DFT results

Ni2CuAl2 in P3m1, (11-20) surface, 5.9 Å film by vdW-DF2 -> vacuum work function 4.48 eV
tetragonal Mg4Zr5 in I4/mmm, v(Zr)^{0} (next to 6 Mg and 6 Zr), supercell of 27 atoms by WC (remark: doubtful: the average over energy may be far from the value at the Fermi level itself, and can even change the other way) -> density of states within about 0.4 eV of the Fermi energy 1.034 states/eV per atom